With r²SCAN, we obtain for Ac₂NI₃ (space group Pbcn) an electronic dielectric permittivity εel (r2SCAN meta-GGA) of 5.02.
As measured, TeO2 (amorphous) has an optical gap of 3.79 eV (UV optical absorption). Calculations on TeO₂ (space group P2₁2₁2₁) with HSE yield a calculated band gap of 4.19 eV.
Calculations on Mn₃Na₆Si₂O₁₀ (space group P1) with r2SCAN+U yield a theoretical density of 2.98 g cm⁻³ and an energy relative to competing phases of 75 meV/atom.
With r2SCAN+U, we obtain for InPtFeO₅ (space group Cm) a maximum local magnetic moment of 3.99 Bohr magnetons and an E(lowest non-FM order) − E(FM) of -98 meV per magnetic atom.
With r2SCAN+U, we obtain for Tc₂MnMgO₆ (space group R3) (remark: the magnetic order is undecided) a magnetic moment of 0.00 μB per atom.
Calculations on VRuAlO₅ (space group P4/nmm) with r2SCAN+U yield a maximum local magnetic moment of 1.07 Bohr magnetons and a μ_0M_s of 0.00 T.
Calculations on IrFe₂Li₃As₃ (space group Pmmn) with r²SCAN yield a maximum local magnetic moment of 2.79 Bohr magnetons, a μ_0M_s of 0.00 T, a magnitude of the spin polarisation P at the Fermi energy of 0.00 % and an E(lowest non-FM order) − E(FM) of -112 meV per magnetic atom.
With r²SCAN, we obtain for FeNi2Ge2As (space group Pnma) an energy relative to competing phases of 46 meV/atom and a DOS at EF of 0.38 per eV per atom.
With r²SCAN, we obtain for a CsCN(011̄2) slab (space group R3m) a surface energy per unit area of 0.15 J m⁻².
With r²SCAN, we obtain for Nb₃K₂SbO₁₁ (space group C2) a volume of 12.5 Å3/atom.
Calculations on Pt2CrTiO6 (space group P31m) with r2SCAN+U yield a calculated band gap of 0.00 eV.
With r²SCAN, we obtain for the (113) surface of CuMnFeO4 (space group P4122) (remark: may be polar) a surface energy per unit area of 1.24 J m⁻².